First-principles data

GaZnScO4 (space group R3m) was studied in AM05 (remark: doubtful), where its direction-averaged hole mass m_h (harmonic mean) equals 0.958 m₀.